Calculated properties

Calculations on Ti₂Ta₅ (I4/mmm) with DFT (r2SCAN) yield a computed VBM–CBM gap of 0.0 eV.
With DFT (r2SCAN), we obtain for BaSrMg2In2 (P-3m1) a σ_abs/V for a small spherical nanoparticle in water at λ = 400–700 nm of 21 μm²/μm³ and a σ_abs/V for a small spherical nanoparticle in water at λ = 700–1350 nm of 6.8 μm²/μm³.
Calculations on alpha1-chromium(II) pyrophosphate with r2SCAN+U yield a Curie–Weiss temperature of -31 K.
Calculations on RaCaGdBiO6 (C2/c) with DFT (r2SCAN) yield an atomic volume of 16 A^3/atom.
Calculations on La₂PdAu₃ (Pmm2) with DFT (r2SCAN) yield a reflectivity (450 nm) of 44 %, a reflectivity (550 nm) of 36 %, a reflectivity (633 nm) of 48 % and a reflectivity (650 nm) of 52 %.
Calculations on Rb₂MgU₂Te₆ (C2/m) with r2SCAN+rVV10 yield a magnetic moment per atom of 0.0 μB/atom.
Calculations on ZnNiF₆ (R3̄) with r2SCAN+U yield a density of states effective mass for electrons of 12 m₀, an electron effective density of states (Nc) at room temperature of 9.9e+20 cm^-3, an energy of the next conduction band above the lowest one of 0.24 eV, an effective mass of holes of 9.4 m₀, a mh* (DOS) of 18 m₀ and an effective density of states in the valence band at room temperature of 1.9e+21 cm^-3.
Calculations on CdSe (cadmium(II) selenide) (Pmmn) with r2SCAN+rVV10 shifted to the HSE06 gap yield a refractive index along the a axis at 589 nm of 2.64, a RI at 589 nm (along b) of 2.83 and a c-axis refractive index at 589 nm of 2.66. Experiment gives CdSe (hexagonal, P63mc) a refractive index of 2.471 (single crystal, at 3390 nm, along c). Experiment gives CdSe (wurtzite, P63mc) a refractive index of 2.5 (in the basal plane, 298 K, average between LO phonon and gap (n infinity)).